DFT results

* polar Pca2₁ HfO2 with cation-site Sc and anion-site F fractions of 12.5% and 6.25% respectively, no applied stress, random alloy modelled by one Hf28Sc4O60F4 SQS, single-domain, axis convention: 1 the longest axis, 3 parallel to P on the fluorite-referenced branch: r²SCAN+rVV10 (remark: not checked against measurements) elastic constant C44 92 GPa, elastic constant C55 93 GPa, elastic constant C66 129 GPa
* aqueous cleavage of the B-N bond of B(OH)2-NHB(NH2)2 (a cluster model of boron nitride) by water (helped by H3PO4), 3 additional explicit H₂O, etchant at 1 mol L⁻¹, associative reaction path: ωB97M-V/C-PCM//B3LYP-D4 (remark: this method missed its lab check) Gibbs energy of activation at 25 °C taken as the largest increase from the reactants or any preceding minimum 46.6 kJ mol⁻¹, lg(k/s⁻¹) per bond from Eyring theory at 25 °C and c(etchant) = 1 mol/L 4.6
* otherwise clean Ge(001)-(2×1) surface, reaction CH3* + H* → CH4(g) (recombinative desorption) at the two atoms of one dimer (Ge-CH3 and Ge-H), 2.56 nm² supercell: transition-state theory on HSE06-D3(BJ)//r²SCAN+rVV10 (remark: r2SCAN+rVV10 missed its lab check on barriers) log₁₀ of the first-order rate constant for barrier crossing at 300 °C, in s⁻¹ -8.2, log₁₀ of the first-order rate constant for barrier crossing at 400 °C, in s⁻¹ -5.0, log₁₀ of the first-order rate constant for barrier crossing at 500 °C, in s⁻¹ -2.6
* thermal ALD of Mo3Si on Si-terminated Mo3Si(110) from MoO2Cl2, then Si2H6, doses: 10 Pa for 2 s then 100 Pa for 10 s, with 5 s purges: a mean-field microkinetic model on RPBE//rev-vdW-DF2 (worse than guessing on published processes) (remark: this model missed its lab check; some by-products' volatility is assumed; saturation is unsure, as dense layers rebuild the surface; no growth of Mo3Si, with solid SiO2 favoured; that may be false, as this functional puts deposition too far uphill) net number of Mo atoms deposited per unit area per cycle at 400 °C 0.022 atoms/nm², net number of Si atoms deposited per unit area per cycle at 400 °C 0.045 atoms/nm²